MgBa2Se3 (Immm); TASK; average electron effective mass 0.43 m_e
PtNa2S2 (Immm); HSE06 (remark: doubtful); average electron effective mass 0.41 m_e
Mg2Cd2STe3 (Pmm2); LDA; average electron effective mass 0.12 m_e
Zn4BeSTe4 (I-4); PBEsol; average electron effective mass 0.12 m_e
KPN2 (Fd-3m); rVV10; average electron effective mass 0.48 m_e
ordered Sr0.5Ca0.5O2 (C2); rSCAN; average electron effective mass 1.18 m_e
ScLiO2 (R-3m); PBEsol+U; average electron effective mass 0.56 m_e
Li4CaP2 (R-3m); GAM; average electron effective mass 0.42 m_e
CdZn2BeS4 (P-42m); PBEsol; average electron effective mass 0.21 m_e
RbKI2O6 (Pm); r2SCAN; average electron effective mass 0.49 m_e
Ga3In3Sb2As2P2 (Cm); HSE06; average electron effective mass 0.06 m_e
Sc2Se3 (C2/m); r2SCAN (remark: doubtful); average electron effective mass 0.85 m_e
In2SeCl4 (I4/mmm); rev-vdW-DF2 (remark: doubtful); average electron effective mass 0.83 m_e
Na3AuTe2 (R-3c); WC; average electron effective mass 0.24 m_e
InIrTiMg (F-43m); r2SCAN; average electron effective mass 1.95 m_e
K3NaTe2 (P-4m2); r2SCAN; average electron effective mass 0.30 m_e
CdZnSi2Sb2P2 (C2); LDA; average electron effective mass 0.15 m_e
BiSb3Ge2O10 (P1); PBEsol; average electron effective mass 0.58 m_e
Ba2MgSb2 (Cmc21); r2SCAN; average electron effective mass 0.36 m_e
Ge2AlTaO6 (Pmm2); TASK; average electron effective mass 0.42 m_e
Zn2SrMgO4 (I-42m); r2SCAN; average electron effective mass 0.28 m_e
BiSr3Br3 (Pm-3m); PBEsol; average electron effective mass 0.36 m_e
In2AgLiSeS3 (P1); HSE12s; average electron effective mass 0.22 m_e
Zn3CdSe2Te2 (Cm); GLLB-SC; average electron effective mass 0.11 m_e
AgBiW2O8 (I-4); PBEsol; average electron effective mass 1.26 m_e
Sn2Ba4SeS7 (P1); GAM; average electron effective mass 0.49 m_e
Ti3N4 (C2/m); optB86b-vdW; average electron effective mass 0.56 m_e
ordered Mg0.5Cd0.5O (Pmmn); PBEsol; average electron effective mass 0.21 m_e
TiZrRa2O6 (Fm-3m); r2SCAN (remark: doubtful); average electron effective mass 0.72 m_e
MgSnPAs (Cc); MGGAC; average electron effective mass 0.18 m_e
Zn2Be4S3Se3 (P3m1); r2SCAN+SOC; average electron effective mass 0.43 m_e
ZrLiNO (Pmmn); LDA; average electron effective mass 0.68 m_e